First-principles data

- SiO2 (amorphous), reaction Si-O + H2S → Si-SH + H-O of one molecule with one Si-O bond, one bond selected for low ETS, r = 1.64 Å, CN(attacked Si) = 4 O, CN(leaving O) = 2 Si, θ(Si–O–Si) = 128°: transition-state theory on r2SCAN+rVV10 (remark: not checked against measurements; a learned potential made the glass; no tunnelling or back reaction) log10 of the attempt frequency in s⁻¹ at 25 °C, including the zero-point energy factor 13.6, log10(k/s⁻¹) at 400 °C, with the molecule already next to the bond 2.3, log10 per-bond rate (s⁻¹, equilibrated with 1 bar of gas, 400 °C) -2.6, log10 of the attempt frequency in s⁻¹ at 400 °C, including the zero-point energy factor 12.9, log10(k/s⁻¹) at 900 °C, with the molecule already next to the bond 6.6, log10 per-bond rate (s⁻¹, equilibrated with 1 bar of gas, 900 °C) 0.9